First-principles data

## LaPdGeN [P4/nmm, tetragonal]
PBEsol+DMFT results
largest long-lived d-shell local moment in the paramagnetic state: 0.024 μB
maximum instantaneous local moment of a d shell: 0.737 μB
quasiparticle mass enhancement: 1.012

## Cr6MnCoSn4 [I4mm]
PBEsol+DMFT results
largest long-lived d-shell local moment in the paramagnetic state: 1.605 μB
maximum instantaneous local moment of a d shell: 2.484 μB
quasiparticle mass enhancement: 2.226

## NbPt2 [Immm, orthorhombic], +0.8% biaxial strain in the (001) plane
PBEsol+DMFT results
largest long-lived d-shell local moment in the paramagnetic state: 0.107 μB
maximum instantaneous local moment of a d shell: 1.722 μB
quasiparticle mass enhancement: 1.065

## NaRuF6 [R-3, rhombohedral], -0.5% biaxial strain in the (0001) plane
PBEsol+DMFT results
largest long-lived d-shell local moment in the paramagnetic state: 2.603 μB
maximum instantaneous local moment of a d shell: 2.837 μB

## Hf2TiSe3Te3 [P3m1, trigonal]
PBEsol+DMFT results
largest long-lived d-shell local moment in the paramagnetic state: 0.090 μB
maximum instantaneous local moment of a d shell: 1.527 μB
quasiparticle mass enhancement: 1.093

## D022 VPt3 [I4/mmm], +2% biaxial strain in the (100) plane
PBEsol+DMFT results
largest long-lived d-shell local moment in the paramagnetic state: 0.694 μB
maximum instantaneous local moment of a d shell: 1.994 μB
quasiparticle mass enhancement: 1.437

## β-Nb2C
PBEsol+DMFT results
largest long-lived d-shell local moment in the paramagnetic state: 0.032 μB
maximum instantaneous local moment of a d shell: 1.692 μB
quasiparticle mass enhancement: 1.087

## Ca2ZnNi2 [Immm]
PBEsol+DMFT results
largest long-lived d-shell local moment in the paramagnetic state: 0.046 μB
maximum instantaneous local moment of a d shell: 0.882 μB
quasiparticle mass enhancement: 1.166

## VS2IBr [P-1, triclinic]
PBEsol+DMFT results
largest long-lived d-shell local moment in the paramagnetic state: 0.093 μB
maximum instantaneous local moment of a d shell: 1.732 μB

## CoAl3 [P63/mmc]
PBEsol+DMFT results
largest long-lived d-shell local moment in the paramagnetic state: 0.035 μB
maximum instantaneous local moment of a d shell: 1.310 μB
quasiparticle mass enhancement: 1.113

## FeTaCSe2 [P3m1, trigonal]
PBEsol+DMFT results
largest long-lived d-shell local moment in the paramagnetic state: 0.209 μB
maximum instantaneous local moment of a d shell: 1.644 μB
quasiparticle mass enhancement: 1.203

## Co4Pt [Immm, orthorhombic]
PBEsol+DMFT results
largest long-lived d-shell local moment in the paramagnetic state: 1.046 μB
maximum instantaneous local moment of a d shell: 1.714 μB
quasiparticle mass enhancement: 2.659

## IrRhAl4 [C2/m, monoclinic]
PBEsol+DMFT results
largest long-lived d-shell local moment in the paramagnetic state: 0.037 μB
maximum instantaneous local moment of a d shell: 1.137 μB
quasiparticle mass enhancement: 1.020

## Ti2Co [I4/mcm, tetragonal], on the lattice of Zr2Co
PBEsol+DMFT results
largest long-lived d-shell local moment in the paramagnetic state: 0.297 μB
maximum instantaneous local moment of a d shell: 1.681 μB
quasiparticle mass enhancement: 1.363

## AlB2-type TiB2 [P6/mmm, hexagonal]
PBEsol+DMFT results
largest long-lived d-shell local moment in the paramagnetic state: 0.033 μB
maximum instantaneous local moment of a d shell: 1.552 μB
quasiparticle mass enhancement: 1.084

## TlMnF6 [R-3, rhombohedral], on the lattice of TlCoF6
PBEsol+DMFT results
remark: doubtful: the result may owe much to the strain of another method's geometry
largest long-lived d-shell local moment in the paramagnetic state: 2.952 μB
maximum instantaneous local moment of a d shell: 3.089 μB

## RuIr3 [Pmmm, orthorhombic]
PBEsol+DMFT results
largest long-lived d-shell local moment in the paramagnetic state: 0.121 μB
maximum instantaneous local moment of a d shell: 1.570 μB
quasiparticle mass enhancement: 1.060

## TiAg3 [P63/mmc, hexagonal], -2% biaxial strain in the (0001) plane
PBEsol+DMFT results
largest long-lived d-shell local moment in the paramagnetic state: 0.853 μB
maximum instantaneous local moment of a d shell: 1.843 μB
quasiparticle mass enhancement: 1.666

## IrRh [P4/mmm, tetragonal]
PBEsol+DMFT results
largest long-lived d-shell local moment in the paramagnetic state: 0.091 μB
maximum instantaneous local moment of a d shell: 1.304 μB
quasiparticle mass enhancement: 1.092

## Pd3TeSe [R3]
PBEsol+DMFT results
largest long-lived d-shell local moment in the paramagnetic state: 0.021 μB
maximum instantaneous local moment of a d shell: 0.778 μB
quasiparticle mass enhancement: 1.056

## V4SnB2Se [P-6m2, hexagonal], on the lattice of V4SnC2Se
PBEsol+DMFT results
largest long-lived d-shell local moment in the paramagnetic state: 0.175 μB
maximum instantaneous local moment of a d shell: 1.834 μB
quasiparticle mass enhancement: 1.258

## LaZrCo2Si2 [P-3m1, trigonal]
PBEsol+DMFT results
largest long-lived d-shell local moment in the paramagnetic state: 0.265 μB
maximum instantaneous local moment of a d shell: 1.444 μB
quasiparticle mass enhancement: 1.333

## ReFe2Ni [P4/mmm, tetragonal], at 2.5 GPa
PBEsol+DMFT results
largest long-lived d-shell local moment in the paramagnetic state: 0.900 μB
maximum instantaneous local moment of a d shell: 2.002 μB
quasiparticle mass enhancement: 2.265

## Nb3HfCN3 [I4mm, tetragonal]
PBEsol+DMFT results
largest long-lived d-shell local moment in the paramagnetic state: 0.114 μB
maximum instantaneous local moment of a d shell: 1.621 μB
quasiparticle mass enhancement: 1.107

## SrNbNiAs2 [I-4m2, tetragonal]
PBEsol+DMFT results
largest long-lived d-shell local moment in the paramagnetic state: 0.243 μB
maximum instantaneous local moment of a d shell: 1.759 μB
quasiparticle mass enhancement: 1.232

## antiperovskite Ti3InC [Pm-3m, cubic]
PBEsol+DMFT results
largest long-lived d-shell local moment in the paramagnetic state: 0.168 μB
maximum instantaneous local moment of a d shell: 1.617 μB
quasiparticle mass enhancement: 1.274

## YCuMnGe2 [I-4m2, tetragonal], +1.5% uniaxial strain along [110], other dimensions held
PBEsol+DMFT results
largest long-lived d-shell local moment in the paramagnetic state: 3.151 μB
maximum instantaneous local moment of a d shell: 3.373 μB

## VW2 [C2/m, monoclinic]
PBEsol+DMFT results
largest long-lived d-shell local moment in the paramagnetic state: 0.116 μB
maximum instantaneous local moment of a d shell: 1.799 μB
quasiparticle mass enhancement: 1.105

## RuNi3 [I4/mmm, tetragonal]
PBEsol+DMFT results
largest long-lived d-shell local moment in the paramagnetic state: 0.354 μB
maximum instantaneous local moment of a d shell: 1.569 μB
quasiparticle mass enhancement: 1.574

## delafossite CuAlO2 [R-3m, rhombohedral]
PBEsol+DMFT results
largest long-lived d-shell local moment in the paramagnetic state: 0.000 μB
maximum instantaneous local moment of a d shell: 0.364 μB

## Pb2VO4 [I4/mmm]
PBEsol+DMFT results
largest long-lived d-shell local moment in the paramagnetic state: 0.707 μB
maximum instantaneous local moment of a d shell: 1.594 μB
quasiparticle mass enhancement: 2.112

## Mn5Si [Cmmm, orthorhombic]
PBEsol+DMFT results
largest long-lived d-shell local moment in the paramagnetic state: 2.396 μB
maximum instantaneous local moment of a d shell: 2.843 μB